DFT results

| formula | system | theory | remark | result |
|---|---|---|---|---|
| N_O defect in melt-quenched amorphous InGaZnO4 (quench rate: 3 K/ps) | at an O site originally bonded to Ga at 1.84 Å, Ga at 1.86 Å, In at 2.20 Å | DD-PBE0 | a learned potential made the glass; not checked against measurements, and a related check on crystals missed; one site in one model; includes a lasting rearrangement of the glass | (1+/1-) thermodynamic transition level below the conduction band edge 1.66 eV; (1+/1-) thermodynamic transition level above the valence band edge 2.01 eV |
| V_O defect in amorphous In-Ga-Zn oxide, In/Ga/Zn = 1/2/1 | 171-atom sample no. 6 | HSE06 (relaxed in HSE06) | a learned potential made the glass; not checked against measurements; the RPA puts such levels lower in energy | trap depth below EC of the (+2/0) level, with the energetically preferred site taken for each charge 0.11 eV |